A metal with a share of the trapped electrons at interstitial H (charge -1; with two electrons trapped on metals) in amorphous indium-gallium oxide (3:1 In:Ga) was studied in HSE06 ΔSCF on r²SCAN geometries (remark: not checked against measurements; a learned potential made the glass; some sites may ionize in a larger cell; some sites aren't minima in HSE06; some sites include a lasting rearrangement of the glass; most sites are probably less stable than at charge +1), where its scatter (1σ) of the core-level Ga 2p binding-energy shift (over 8 sites where that is Ga) equals 0.32 eV. The nearest metal to an H on metal at an O vacancy holding two H (charge +2) in amorphous gallium-zinc oxide (1:1 Ga:Zn) was studied in r²SCAN ΔSCF (remark: not checked against measurements; a learned potential made the glass; some sites include a lasting rearrangement of the glass), where its scatter (1σ) of the core-level Ga 2p binding-energy shift (over 7 sites where that is Ga) equals 0.19 eV. Within LAK ΔSCF on r²SCAN geometries, the nearest metal to an H on metal at an O vacancy holding one H (charge +1) in amorphous gallium-zinc oxide (1:5 Ga:Zn) (remark: not checked against measurements; a learned potential made the glass; some sites include a lasting rearrangement of the glass) is found to have a scatter (1σ) of the core-level Ga 2p binding-energy shift (over 10 sites where that is Ga) of 0.33 eV and a scatter (1σ) of the core-level Zn 2p binding-energy shift (over 12 sites where that is Zn) of 0.27 eV. The metal atom (of those within 4 Å) whose 1s level changes most at interstitial H (charge +1) in amorphous In-Ga oxide (In:Ga = 1:5) was studied in HSE06 ΔSCF on r²SCAN geometries (remark: not checked against measurements; a learned potential made the glass; some sites include a lasting rearrangement of the glass), where its scatter (1σ) of the core-level Ga 2p binding-energy shift (over 24 sites where that is Ga) equals 0.28 eV and its scatter (1σ) of the core-level In 3d binding-energy shift (over 8 sites where that is In) equals 0.25 eV.